[r²SCAN] V2MnGa (space group Ama2, #40): volumetric mass density = 7.509 g/cm³, average nearest-neighbor distance = 2.369 angstrom, a = 4.643 angstrom, b = 6.586 angstrom, unit cell dimension c = 6.554 angstrom, Mn-site bond length averaged over the 14 nearest neighbours = 2.700 angstrom
[GGA-PBEsol] ordered CaHf0.25Zr0.75S3 (space group Pm, #6): computed Eg = 0.42 eV
[r²SCAN] Co2NbGe2 (space group P4/mbm, #127): computed Eg = 0.00 eV
[LDA] La4ScSbSe2 (space group P2/m), on the lattice of La4BiSbSe2: density of electronic states g(E) within roughly 0.2 eV on either side of the Fermi level = 1.212 states/eV per atom
[GGA-PBEsol] Lu6O3N2 (space group C2/m, #12): lowest zone-centre optic mode frequency (negative when imaginary) = 110.3 cm^-1
[HSE06] KNbO3 (space group Pm-3m), +0.5% uniaxial strain along [001]: computed Eg = 2.83 eV
[MN15] WZ gallium arsenide, +1.5% (11-20) biaxial strain: computed min. direct gap = 2.353 eV [measured: unstrained GaAs (sphalerite, F-43m): band gap 1.42 eV (298 K)]
[GGA-PBEsol] SnSi3O8 (space group C2), +4.5% biaxial strain in the (001) plane, other dimensions held: average nearest-neighbor distance = 1.651 angstrom, d_min(O–first shell) = 1.620 angstrom, longest O–X distance (X = first-shell neighbor) = 1.635 angstrom